Formula	Case	Functional	Remark	Result
gaseous PdBr	name: palladium monobromide	binary-encounter-Bethe (BEB) theory on G0W0 levels//ωB97X-D3(BJ)	not checked against measurements	peak total electron-impact ionization cross section 11.2 Å²; electron energy at the peak of the ionization cross section 68 eV
gaseous Ir(N2)	name: (dinitrogen)iridium	binary-encounter-Bethe (BEB) theory on G0W0 levels//ωB97X-D3(BJ)	not checked against measurements	peak total electron-impact ionization cross section 11.3 Å²; electron energy at the peak of the ionization cross section 70 eV
gaseous SnCl4(NH3)	name: amminetetrachlorotin	binary-encounter-Bethe (BEB) theory on G0W0 levels//ωB97X-D3(BJ)	this method missed its lab check	peak total electron-impact ionization cross section 20.4 Å²
gaseous SnH3(NHMe)	name: trihydrido(methylamido)tin	binary-encounter-Bethe (BEB) theory on Hartree-Fock orbitals with an ωB97M-V threshold	this method missed its lab check	peak total electron-impact ionization cross section 10.4 Å²
gaseous Hf(NCO)2	name: bis(isocyanato)hafnium	binary-encounter-Bethe (BEB) theory on G0W0 levels//ωB97X-D3(BJ)	not checked against measurements	peak total electron-impact ionization cross section 14.3 Å²; electron energy at the peak of the ionization cross section 79 eV
gaseous PMe2(NEtMe)	name: (ethylmethylamino)dimethylphosphine	binary-encounter-Bethe (BEB) theory on Hartree-Fock orbitals with an ωB97M-V threshold	this method missed its lab check	peak total electron-impact ionization cross section 19.8 Å²
gaseous Me2S2	name: dimethyl disulfide	binary-encounter-Bethe (BEB) theory on G0W0 levels//ωB97X-D3(BJ)	this method missed its lab check	peak total electron-impact ionization cross section 14.4 Å²
gaseous Mo(C4H6)(CO)	name: (butadiene)(carbonyl)molybdenum	binary-encounter-Bethe (BEB) theory on G0W0 levels//ωB97X-D3(BJ)	not checked against measurements	peak total electron-impact ionization cross section 21.6 Å²; electron energy at the peak of the ionization cross section 70 eV
gaseous SiF(SH)	name: fluoro(sulfanyl)silicon	binary-encounter-Bethe (BEB) theory on Hartree-Fock orbitals with an ωB97M-V threshold	this method missed its lab check	peak total electron-impact ionization cross section 7.73 Å²
gaseous SbOF3	name: trifluorooxoantimony	binary-encounter-Bethe (BEB) theory on G0W0 levels//ωB97X-D3(BJ)	this method missed its lab check	peak total electron-impact ionization cross section 8.15 Å²
gaseous NbF4(NHtBu)	name: (tert-butylamido)tetrafluoroniobium	binary-encounter-Bethe (BEB) theory on Hartree-Fock orbitals with an ωB97M-V threshold	not checked against measurements	peak total electron-impact ionization cross section 18.3 Å²; electron energy at the peak of the ionization cross section 96 eV
gaseous Zn(OMe)2	name: dimethoxozinc	binary-encounter-Bethe (BEB) theory on Hartree-Fock orbitals with an ωB97M-V threshold	this method missed its lab check	peak total electron-impact ionization cross section 11.5 Å²